DFT results

Within G0W0@HSE06, SnIn$_{2}$MgN$_{4}$ (No. 121) is found to have a least direct gap by G0W0 from HSE06 of 1.66 eV and an excess of the least direct gap over the band gap by G0W0 from HSE06 of 0.00 eV.
FeSi-type RuGe was studied in PBEsol, where its shear modulus equals 90 GPa and its Young's modulus equals 234 GPa.
Within r2SCAN, C15b SnCu$_{4}$Mg is found to have a bulk modulus of 116 GPa.
Cr3Si-type Mo$_{3}$Si was studied in r2SCAN, where its bulk modulus equals 265 GPa.
CaLaCoNbO6 (Pc) was studied in HSE06, where its calculated band gap equals 4.0 eV.
manganosite (MnO) was studied in r²SCAN+U, where its largest atomic moment equals 4.25 μB, its magnetisation equals 0.00 T and its lead of parallel spins over the best other order equals -71 meV per magnetic atom. As measured, it has an ordered moment of 4.58 μB (for Mn).
Within r2SCAN, the (111) facet of B19 CdAu (No. 51) is found to have a surface energy of 0.8 J/m².
Within r²SCAN+DMFT at 600 K with a fixed double counting, ZrTi2N (C2/m) (double counting: fixed, bands: r2scan, kelvin: 600) is found to have a magnetic ions' share of the states at the poorer edge of the gap by DMFT, taken as 0 if there is no gap or a wide band sets it of 0.00 %.